Calculated properties

With r²SCAN+rVV10, we obtain for Ga2Mg2Se2S3 (P-3m1) (at a temperature of 300 K) a median heat-carrier MFP of 45 nm, a median heat-carrier speed of 2.5 km s⁻¹ and a median lifetime of heat-carrying phonons of 19 ps. Calculations on La3CuGeSe7 (P63) with r²SCAN+rVV10 and r²SCAN yield a conduction-band Fröhlich electron–phonon coupling constant of 1.19, a conduction-band polaron binding energy of 27 meV, a m*_pol (electron) of 0.76 m0, a Fröhlich α (holes) of 1.56, a hole polaron binding energy of 35 meV and a m* (hole polaron) of 1.3 m0. Calculations on W2CuLaO8 (P-1) with r²SCAN yield a conduction-band Fröhlich electron–phonon coupling constant of 4.72, a conduction-band polaron binding energy of 256 meV, a Fröhlich α (holes) of 5.55 and an averaged LO-phonon energy E_LO of 51 meV. Calculations on MgCaBaP2 (Cmc21) with r²SCAN+rVV10 yield a c_V(298 K) of 0.436 J/(g K). With r²SCAN, we obtain for half-Heusler ScPtSb (F-43m) a Sc-projected mean phonon frequency of 227 cm-1, a Pt-projected mean phonon frequency of 104 cm-1 and a Sb-projected mean phonon frequency of 145 cm-1. With HSE06 + SOC, we obtain for mobile electrons in EuGe2-type strontium digermanide a maximum power factor per unit relaxation time (PF/τ) at room temperature of 6.0 ×10¹⁰ W/(m K² s), a maximum power factor per unit relaxation time (PF/τ) at 600 K of 28 ×10¹⁰ W/(m K² s) and a maximum power factor per unit relaxation time (PF/τ) at 900 K of 61 ×10¹⁰ W/(m K² s). With r²SCAN, we obtain for Ho2CuS2O14Te2 (P-1) a c_V(298 K) of 0.395 J/(g K). With r²SCAN, we obtain for orthorhombic silver sulfate a c_V(298 K) of 0.408 J/(g K). Calculations on the Ge 3d5/2 core level of rock-salt GeSe (Fm-3m) with HSE (remark: The crystal has few states at the Fermi level, so the lifted electron may raise that level in the supercell, and the energy with it. In r2SCAN such crystals' lines lay up to 0.8 eV above those with the electron taken out) yield an electron binding energy with the Fermi level taken as zero of 30.11 eV. Calculations on MgZn3S4 (I-42m) with r²SCAN (remark: signs depend on the cell's orientation) yield a NLO coefficient d14 of -6.85 pm/V. Calculations on p-type transport in Ag2BaGeSe3S (P1) with r²SCAN + SOC (remark: The undoped crystal's own electrons and holes change the coefficient by 10 μV/K or more up to 10¹⁹ per cm³ at 900 K, and the second set's often at heavier doping and lower temperature too. Those values hang on the gap, and on giving electrons and holes the same relaxation time. r2SCAN usually makes a gap too narrow. HSE06 gives these bands a gap of 1.13 eV) yield a Seebeck coefficient S at T = 600 K and doping concentration 1e+18 cm⁻³ of 466 uV/K, a Seebeck coefficient S at T = 600 K and doping concentration 1e+19 cm⁻³ of 279 uV/K and a Seebeck coefficient S at T = 600 K and doping concentration 1e+20 cm⁻³ of 112 uV/K. Calculations on AgC5O3NH4S (C2) with r²SCAN+rVV10 (remark: without LO-TO splitting) yield a top zone-centre optical mode of 3214 cm-1. With r²SCAN, we obtain for Rb2NaAl3F12 (P21/m) (at 300 K) a median heat-carrier speed in the least thermally conductive direction of 1.6 km s⁻¹ and a median phonon scattering time for heat-carrying modes in the direction of poorest heat conduction of 4.0 ps. With r²SCAN+rVV10, we obtain for Ba7Br2Cl12 (P-6) (at a temperature of 300 K) a lattice component of thermal conductivity (κ_l) of 0.45 W/m-K, a monoisotopic lattice thermal conductivity of 0.45 W/m-K, a κ_lat (grain size 100 nm) of 0.42 W/m-K, a phonon thermal diffusivity of 0.34 mm²/s, an isochoric heat capacity Cv of 1.33 MJ/(m³ K) and a heat-capacity-weighted phonon–phonon linewidth in per cent of frequency of 7.0. Calculations on LaOS (Cmce) (at 600 K) with r²SCAN yield a cubic anharmonicity of the forces at classical thermal amplitudes as a percentage of the harmonic term of 23, a % of heat-carrying phonon scattering from 4ph processes of 9 and a Wigner coherence term as a percentage of total κ_L of 11. With r²SCAN, we obtain for La2SiO4Se (Pbcm) (at a temperature of 600 K) a grain-interior phonon thermal conductivity parallel to a at 100 nm grain size of 1.1 W/m-K, a b-axis κ_ph within one 100 nm crystallite of 1.3 W/m-K and a phonon thermal conductivity in the c direction inside one 100 nm grain of 1.1 W/m-K.